{"compound": "Cd₃ZnTe₄", "space_group": "I4̄2m", "method": "G₀W₀@r²SCAN", "calculated band gap by G0W0 [eV]": 2.02}
{"compound": "SrAu₂F₈", "space_group": "I422", "method": "G₀W₀@r²SCAN", "calculated band gap by G0W0 [eV]": 6.54}